DD-r²SCAN gives an interstitial W atom (W_i) in diamond cubic silicon (space group Fd-3m, no. 227) (minimum-energy configuration at every charge state) an isotropic principal value of the elastic dipole (positive if it expands the crystal) (charge 0) of 1.6 eV.